{"compound": "LiNi3FeO5", "space_group": "Cm", "method": "r²SCAN+U", "crystallographic density Dx [g cm⁻³]": 5.83, "formation energy with respect to competing phases [meV/atom]": 10}